First-principles data

gas-phase reaction BH3 → BH2 + H by ωB97M(2)//PBE0-D3(BJ) (remark: not checked against measurements) => bond dissociation enthalpy at 298 K 441.0 kJ mol⁻¹
pristine TiN(100), reaction MeSH → SMe* + H* (by S-H scission, with the H going to the surface's N; MeSH = methanethiol), at a gas pressure of 10 Pa, in a 1.16 nm² simulation cell by transition-state theory on r2SCAN+rVV10 (remark: this method missed its lab check on sticking probabilities; the product can fall back, so it assumes a further step that takes 1 s; with estimated vibrations) => log10 of net reaction events per site per second at 150 °C, disregarding competing reactions -3.6, log10 of net reaction events per site per second at 250 °C, disregarding competing reactions -5.3, log10 of net reaction events per site per second at 350 °C, disregarding competing reactions -6.5, log10 of net reaction events per site per second at 450 °C, disregarding competing reactions -7.3
hydroxylated monoclinic HfO2(-111), with 2.3 terminal OH and 2.3 bridging OH per nm², surface Hf atom (bonded to 6 O, and to O of the adsorbate; 1.6 Å below the adsorbate-free surface's top heavy atom) beside intact adsorbed O3, coverage 0.76 per nm² by r2SCAN on r2SCAN+rVV10 geometries => ground-state Bader charge of Hf 2.67 e, q_Bader(Hf) with the core hole (hole charge included) 2.81 e
interstitial S inside the layer in free-standing monolayer WS2 (2H) under 2% biaxial compression by HSE06 hybrid DFT (remark: the same atoms are lower as another defect; such values missed their lab check) => (2+/+) CTL above the VBM -0.23 eV, (2+/+) CTL below the CBM 2.78 eV, ε(+2/+1) vs. vacuum -6.26 eV, (+/0) CTL above the VBM 0.54 eV, (+/0) CTL below the CBM 2.02 eV, ε(+1/0) vs. vacuum -5.50 eV
oxygen adsorption system on bcc tungsten (100) with one adsorbed atom per cell, surface area per cell: 161 Å² by PBEsol + Boltzmann transport (remark: the same calculation in r2SCAN missed its lab check; the bare face reconstructs in this cell) => drift-momentum loss fraction 1 − p on electron scattering (specular = 0) 0.575, Δρ·d per surface, thick-film limit 9.94 μΩ cm nm, effective diffuse-scattering area per defect 15.4 Å², rise in ρd above the clean-surface value, normalised to one defect per nm² 2.67 μΩ cm nm
fcc Cu Σ9 (221)[11̄0] symmetrical tilt grain boundary containing Ta, occupying Cu lattice sites, 5.21 solutes per nm² by PBEsol + Landauer transport (remark: the same calculation in r2SCAN missed its lab check on pure metals' clean boundaries; the solute changed the boundary's structure; may not be converged) => change in specific resistance relative to the clean grain boundary 0.473 fΩ m², specific resistance (resistance × area) 0.719 fΩ m², average probability of electron reflection 45.1 %, Landauer conductance divided by cross-sectional area 0.6267 ×10¹⁵ S/m²
transformation of HF plus Si(SiH₃)₃(SiH₂OH) into SiH₂F(OH) plus SiH(SiH₃)₃ under aqueous conditions, 1 molar in pure water, molecules treated as undissociated, explicit solvent omitted by LC-ωPBE-D3(BJ)/SMD//B3LYP-D4 (remark: checked against only a few measurements; the continuum hydrates HF too weakly) => free energy of reaction ΔGr (T = 25 °C) -121.6 kJ mol⁻¹
gas-phase reaction Pt(acac)2 + Zn(C₂H₅)₂ → Pt(C₂H₅)(acac) + Zn(C₂H₅)(acac), acac: acetylacetonate by PW6B95-D3(BJ)//ωB97X-D3(BJ) (remark: not checked against measurements; a species has a lower, rearranged form) => 298 K reaction enthalpy -30.4 kJ mol⁻¹
orthorhombic SrPd₄B (Pnma), after r2SCAN structural relaxation, unit cell with b < a < c by r2SCAN + SOC + Boltzmann transport with a constant mean free path (remark: not checked against measurements) => three-axis-averaged transverse orbital Δρ/ρ(0) at Bℓ = 100 T nm (ℓ the mean free path) 5.2 %, three-axis-averaged transverse orbital Δρ/ρ(0) at Bℓ = 1000 T nm (ℓ the mean free path) 120 %, longitudinal orbital MR ratio [ρ(B) − ρ(0)]/ρ(0) at Bℓ = 100 T nm, three-axis mean 1.9 %, longitudinal orbital MR ratio [ρ(B) − ρ(0)]/ρ(0) at Bℓ = 1000 T nm, three-axis mean 27 %
potassium interstitial in hydrogenated SiCN glass, 39 at.% hydrogen, q = +1, cell-to-cell mean by r2SCAN meta-GGA (remark: the glass is a bond-switching model) => Bader charge of potassium (K) at the saddle point of the diffusion hop 0.89 e, net spin moment at the migration saddle point 0 Bohr magnetons, nearest-neighbor distance of K at the transition state of migration 2.36 Å, deformation energy of the glass at the diffusion transition state 0.33 eV
reaction HfHCl(g) + e⁻ → HfH⁻(g) + Cl(g) by CCSD(T)//ωB97X-D3(BJ) (remark: not checked against measurements) => reaction threshold energy from thermochemistry at 0 K 4.82 eV
SiF₂CH₃* → SiFCH₃* + F* on the Si-terminated NbSi₂(101̄2) surface by r2SCAN+rVV10//rev-vdW-DF2 (remark: the same calculation in rev-vdW-DF2 missed its lab check) => activation energy from the adsorbed reactant 0.54 eV